c-silicon, Naᵢ–Zn_Si center, charge 0, spin 1/2, about Cs symmetry, nucleus: Na with 1 Zn at 2.50 Å and 9 Si at 2.54 to 2.83 Å, part of the defect, 2.77 Å from the atom with the most spin
functional: HSE06
remark: probably depends on the cell's size; the isotropic part lacks core polarization
²³Na isotropic hyperfine coupling constant: -3.63 MHz
anisotropic HFCC b for Na-23 (A_parallel = a + 2b): 2.01 MHz

magnesium oxide (MgO) [Fm3̄m], Na_Mg–Li_Mg center, charge -1, spin 1/2, about Cs symmetry, nucleus: Na with 6 O at 2.20 to 2.26 Å, part of the defect, 2.26 Å from the atom with the most spin
functional: PBEsol on HSE06 geometries
remark: HSE06, which gave the structure, may spread the hole too far; the isotropic part lacks core polarization
²³Na isotropic hyperfine coupling constant: -5.57 MHz
anisotropic HFCC b for Na-23 (A_parallel = a + 2b): 1.51 MHz

wurtzite ZnO [P63mc], Ag on Zn's site next to Na on Zn's site, charge -1, spin 1/2, about Cs symmetry, nucleus: Na with 4 O at 2.17 to 2.25 Å, part of the defect, 2.96 Å from the atom with the most spin
functional: r²SCAN on HSE06 geometries
remark: sensitive to the k-mesh; the isotropic part lacks core polarization
²³Na isotropic hyperfine coupling constant: -3.24 MHz
anisotropic HFCC b for Na-23 (A_parallel = a + 2b): -0.54 MHz